Simulation summary

| Compound | System | Method | Remark | Most stable defect charge state with the Fermi energy at the amorphous InGaZn₄O₇ valence-band edge [e] | Defect charge state with the Fermi level at the conduction band edge of amorphous InGaZn₄O₇ [e] |
|---|---|---|---|---|---|
| W_Zn point defect close to the interface of amorphous Al₂O₃ on amorphous InGaZn₄O₇ | 0.0 Å from interface 1 on the amorphous Al₂O₃ side | TASK | one site in one model; shallow levels aren't counted | 4 | 2 |
| In on Hf's site near the interface of amorphous HfO2 on amorphous InGaZn4O7 | 2.6 Å into the amorphous HfO2 from interface 1, at a site bonded to 7 O | TASK | one site in one model; shallow levels aren't counted; includes a wider rearrangement of the stack | 1 | -1 |